Computed values

r²SCAN gives beta-cristobalite silicon(IV) oxide (space group I-42d) (applied [100]–[001] shear of +6.75%) (remark: doubtful) a reciprocal of the direction-averaged inverse hole effective mass of 2.208 m_0.
MS-B86bl predicts that AlCuSc2O5 (space group P3m1) (remark: doubtful: the gap is so narrow that the bands may be inverted) has an effective mass of electrons of 0.60 m_0.
PET-OMat-S (machine-learned potential) gives BeMgSi2P4 (space group I-4) a Voigt–Reuss–Hill shear modulus of 47.41 GPa, a Hill-averaged Young's modulus of 118.9 GPa, an elastic stiffness constant C11 of 125.4 GPa, an elastic stiffness constant C12 of 56.02 GPa, an elastic stiffness constant C13 of 59.69 GPa and an elastic stiffness constant C33 of 124.8 GPa.
DFT-LDA gives γ-zirconium monohydride a calculated E_gap of 0.0 eV.
r²SCAN gives InSr (space group Cmcm) a bulk modulus K of 29 GPa.
In the lab, unstrained CrS (C2/c) shows an ordered moment of 3.4 μB (for Cr, 77 K). GGA-PBEsol predicts that CrS (chromous sulfide) (space group P6_3/mmc) (under biaxial strain of +1.2% in the (0001) plane) has an electronic density of states near the Fermi level (within about 0.2 eV) of 0.733 states/eV per atom, a Fermi velocity averaged over the Fermi surface of 2.926 10⁵ m/s, a largest atomic spin magnetic moment of 2.378 μ_B, a MCA energy (positive for easy-axis anisotropy) of -0.029 meV atom⁻¹, a K_MCA (> 0 for an easy axis) of -0.347 MJ/m³ and an orbital magnetic moment of the most magnetic element of -0.017 μ_B.
revTPSS gives Y2C3 (diyttrium tricarbide) (space group I-43d) an electronic density of states near the Fermi level (within about 0.4 eV) of 0.342 states/eV per atom.
r²SCAN predicts that Al3PdCo2Zr3 (space group P-62m) has a mean atomic volume of 16 Å³/atom.
DFT-LDA predicts that Mn3CdSe2Te2 (space group R3m) (pressure: 1 GPa) (remark: not the ground state) has a magnetization M of 1.8 μB per atom.
r²SCAN gives Pb2CoWO6 (lead cobalt tungstate) (space group C2/m) an E_f of -1.7 eV atom⁻¹.
GGA-PBEsol predicts that InCuMg2Se4 (space group P1) (P1 configuration, 50% heteroatomic pairs) has a mean atomic volume of 25 Å³/atom.
PET-OMAD-S (machine-learned potential) gives Al3RhPt2 (space group P4/mmm) a lowest zone-centre optic mode frequency (negative when imaginary) of 56.27 1/cm.